BaYCuFeO5 in I4/mmm was studied in r2SCAN linear response, where its magnon bandwidth by linear response equals 320 meV, its Curie-Weiss temperature by linear response equals -110 K, its magnon speed by linear response equals 23.5 km/s and its mean-field Néel temperature by linear response equals 606 K.

CrWO3 in R-3 was studied in r2SCAN linear response, where its magnon bandwidth by linear response equals 758 meV, its Curie-Weiss temperature by linear response equals -449 K, its magnon speed by linear response equals 35.0 km/s and its mean-field Néel temperature by linear response equals 1817 K.

BiOsO4 in Pnna was studied in r2SCAN linear response, where its magnon bandwidth by linear response equals 143 meV, its Curie-Weiss temperature by linear response equals -552 K, its magnon speed by linear response equals 57.4 km/s and its mean-field Néel temperature by linear response equals 580 K.

Within r2SCAN linear response, CoO in Ama2 is found to have a magnon bandwidth by linear response of 122 meV and a mean-field Néel temperature by linear response of 551 K.